| formula | case | method | remark | result |
|---|---|---|---|---|
| reaction Mo(NH2)2(g) + e⁻ → Mo(NH2)(g) + NH2⁻(g) | - | r²SCAN-D4//ωB97X-D3(BJ) | not checked against measurements; a structure keeps a stray imaginary mode | thermochemical onset at 0 K 2.95 eV |
| initially bare (10-10)-oriented AlN after a surface uptake of 4.3 × 10¹⁴ HBr/cm² | simulation cell with a 0.93 nm² cross-section parallel to the surface | r²SCAN+rVV10 | - | no. of broken back bonds (whole cell) 0.0 |